{"compound": "Fe2Co4NiPd3", "space_group": "P1", "method": "DFT-PBEsol", "density [g/cm³]": 10.06, "mean distance to the nearest neighbour [Å]": 2.462, "lattice constant a [Å]": 4.426, "lattice constant b [Å]": 5.170, "lattice constant c [Å]": 5.720, "mean distance from Ni to its 12 nearest neighbours [Å]": 2.584}
{"compound": "ordered In0.25Al0.75As", "space_group": "P3m1", "system": "neutral aluminum-on-indium antisite defect, 32-atom cell, chemical potentials of the pure elements", "method": "r2SCAN-L", "formation energy [eV]": -0.71}
{"compound": "lutetium orthovanadate", "space_group": "C2/c", "system": "palladium replacing lutetium, 1 of 4 replaced", "method": "WC", "remark": "doubtful: it includes the strain energy of another functional's geometry", "substitution energy [eV]": 10.72}
{"compound": "HgP2", "space_group": "Pna2_1", "system": "(100) surface, 19.6 Å slab", "method": "HISS", "electron affinity [eV]": 3.20}
{"compound": "In3Te", "space_group": "P4/mmm", "system": "(110) surface, 8.3 Å slab", "method": "HSE03", "remark": "doubtful: it includes the strain energy of another functional's geometry", "surface energy [J/m²]": 0.26}
{"compound": "PtRbO6I", "space_group": "P312", "system": "(11-20) surface, 7.8 Å slab", "method": "DFT-HSE06", "ionization potential [eV]": 6.92}
{"compound": "CsHgAlF6", "space_group": "P312", "system": "neutral Hg interstitial, 27-atom cell, from the pure elements", "method": "DFT-HSE06", "remark": "doubtful: it includes the strain energy of another functional's geometry", "formation energy [eV]": 0.70}
{"compound": "CuNi", "space_group": "Pnma", "system": "(100) surface, 7.0 Å slab", "method": "DFT-HSE06", "density of states within about 0.2 eV of the Fermi level [states/eV per atom]": 0.238, "spin polarisation near the Fermi level [%]": 5.07, "largest spin moment on one atom [μB]": 0.972}